First-principles data

CdPtGeO5 (space group #15), Ho on the Cd site (Ho_Cd); r2SCAN with HSE06 band edges (remark: further charges may be stable); zero phonon line (hole capture at charge 0) 1.75 eV; relaxation energy (hole capture at charge 0) 0.75 eV; mean phonon energy (hole capture at charge 0) 62 meV; lower bound on the Huang Rhys factor (hole capture at charge 0) 12.2; classical barrier to nonradiative capture (hole capture at charge 0) 0.33 eV; emission peak if radiative (hole capture at charge 0) 1.00 eV
Sr2MgMoO6 (space group #87), Mo on the Mg site (Mo_Mg); r2SCAN with HSE06 band edges (remark: further charges may be stable); zero phonon line (hole capture at charge +3) 3.00 eV; relaxation energy (hole capture at charge +3) 1.24 eV; mean phonon energy (hole capture at charge +3) 78 meV; lower bound on the Huang Rhys factor (hole capture at charge +3) 16.0; classical barrier to nonradiative capture (hole capture at charge +3) 0.62 eV; emission peak if radiative (hole capture at charge +3) 1.75 eV